Compound, Symmetry, Method, Mean nearest-neighbour distance of Sb [angstrom]
Sr2Sb2O2Te3, C2/m, HSE06 hybrid DFT, 1.984